DFT results

ScAg2In4 in P4/mmm, Cd substituting for In, 1 in 16 | DFT (LDA) (remark: doubtful: it includes the strain energy of another functional's geometry) | substitution energy: 0.1 eV
NiTi₄Ge₃ in #140 | DFT-HSE06 | magnetic moment: 0.5 μB/atom
Ti2AlSn in P4/mmm | DFT-HSE06 | density of states N(E) averaged over approximately EF ± 0.4 eV: 0.474 states/eV per atom
Sn₆Ni₄Y in #121 | MACE-MPA-0 (machine-learned potential) | modulus of rigidity (Hill average): 31.33 GPa | Young's modulus (Voigt–Reuss–Hill average): 83.55 GPa | elastic tensor component C11: 131.6 GPa | elastic tensor component C12: 53.73 GPa | elastic tensor component C13: 58.97 GPa | elastic tensor component C33: 148.3 GPa
BeZnSn2As4 in I-4, (100) surface, 11.4 Å film | DFT-r2SCAN | E_surf: 0.9 J/m^2
InPtRhHf(100) slab in #119, 6.3 Å film | DFT-HSE06 | calculated band-gap energy: 0.0 eV
FeLa₂LiO₆ in #148, Br atom occupying a Fe lattice site, 1 in 4 | DFT-PBEsol (remark: not the ground state) | total magnetic moment per cell: 9 Bohr magnetons | maximum local spin moment: 2.216 Bohr magnetons
AlCoBe₄ in #216, Ni atom occupying a Co lattice site, 1 in 8 | DFT-PBEsol (remark: doubtful: the moment doesn't fit the electron count, so bands are partly filled on this k-mesh) | total magnetic moment per cell: 0.551 Bohr magnetons | maximum local spin moment: 0.071 Bohr magnetons
Rh₂BaGeP(100) slab in #107, 8.0 Å film | r2SCAN+D3(BJ)-ATM+SOC | density of states N(E) averaged over approximately EF ± 0.2 eV: 0.464 states/eV per atom
Ag₄Pd₅Mg(101) slab in #123, 6.2 Å film | r2SCAN+rVV10 | E_surf: 1.8 J/m^2
Sn₃Zn₆Sr₂ in #157, neutral Sn vacancy, 33-atom cell, from the pure elements | DFT-HSE06 (remark: doubtful: it includes the strain energy of another functional's geometry) | formation enthalpy: 1.3 eV
Ni₅Pt₆Mo, (001)-oriented film, about 11 Å thick ({110} on the underlying tetragonal axes), with Fe for the outermost Ni | optPBE-vdW | E_vac − EF: 5.2 eV
double perovskite La₂MgGeO₆, Hf atom occupying a Mg lattice site, 1 in 4 | r2SCAN+D3(BJ)-ATM | substitution energy: 3.1 eV
YCo2AlC in Cmcm, (100) surface, 3.8 Å film | DFT-r2SCAN | mean NN distance: 1.998 Å | z_max − z_min of the slab's atomic positions: 2.592 Å | shortest interatomic distance: 1.707 Å
GaNi₄Zr in #216, neutral Ni vacancy, 24-atom cell | r2SCAN-L | density of states N(E) averaged over approximately EF ± 0.4 eV: 0.830 states/eV per atom
Al₃Cu₃Ni₂ in #189, Zn atom occupying an Al lattice site, 1 in 9 | DFT-HSE06 | substitution energy: 0.8 eV
W₁₁V₅ in #123, neutral W vacancy (site 1 of 4), 32-atom cell | DFT-HSE06 | density of states N(E) averaged over approximately EF ± 0.4 eV: 0.518 states/eV per atom
ReNaF₆(110) slab in #225, 8.9 Å film | r2SCAN+D3(BJ)-ATM | maximum local spin moment: 1.175 Bohr magnetons
TiPtGe2 in Pmc21, (110) surface, 8.9 Å film | DFT-PBEsol (remark: doubtful: the cells may differ in a second way, such as a distortion that only some of them made, so their differences needn't come from the stated change) | E_surf: 1.1 J/m^2
Nb₂Sr₃O₈ in #166 | evGW0@r2SCAN | lowest photon energy hν with α ≥ 10 μm⁻¹: 6.731 eV | R(589 nm): 9.587 % | 589 nm refractive index: 1.897 | extinction coefficient k at 589 nm: 0.000 | 193 nm refractive index: 2.548 | extinction coefficient k at 193 nm: 0.017
Co3IrGa4 in Pmmm | DFT-PBEsol | V/N: 12 A^3/atom
NiTa₃ in #223, neutral Ni vacancy, 32-atom cell | DFT-HSE06 | density of states N(E) averaged over approximately EF ± 0.4 eV: 0.749 states/eV per atom
alpha-PbO in P4/nmm, Ti substituting for Pb, 1 in 16 | PET-OMat-S (machine-learned potential) (remark: doubtful: it includes the strain energy of another functional's geometry) | substitution energy: -2.3 eV
Rh2In2Sn in P4/mbm, (100) surface, 10.6 Å film | optPBE-vdW | E_vac − EF: 4.6 eV
Nb₈CN₃ in #164, O atom occupying a N lattice site (site 2 of 2), 1 in 12 | DFT-r2SCAN | density of states N(E) averaged over approximately EF ± 0.4 eV: 0.433 states/eV per atom
Ga₃NiRuCo in #139 | DFT-r2SCAN (remark: doubtful: it includes the strain energy of another functional's geometry) | formation energy from the elements: -0.3 eV per atom
Al₃Ga₄CuLa₂ in #21, In atom occupying an Al lattice site (5-fold site), 1 in 9 | DFT-HSE06 | density of states N(E) averaged over approximately EF ± 0.4 eV: 0.240 states/eV per atom
Ti₄Pb₃SrO₁₂ in #38, neutral O vacancy (site 3 of 5), 40-atom cell | AM05 | calculated width of the largest electronic gap close to EF: 1.547 eV | calculated energy gap between occupied and unoccupied states: 0.209 eV
CoLa₂Ba₂Te₂O₁₂ in #148, neutral F interstitial, 38-atom cell, from the pure elements | DFT-r2SCAN | formation enthalpy: 0.1 eV
AuPt₃Zr₂Hf₂ in #107 | r2SCAN+SOC | density of states N(E) averaged over approximately EF ± 0.4 eV: 0.807 states/eV per atom | ΔE_mix vs. P4mm HfZrAu₂ and P4mm HfZrPt₂: 19.97 meV atom⁻¹
ordered Hf₀.₅Ti₀.₅S₂ in #74 | DFT-r2SCAN | mean bond length at the Hf site for 6-fold coordination: 2.528 Å
Ta3S4 in P63/m | DFT-PBEsol | formation energy from the elements: -1.1 eV per atom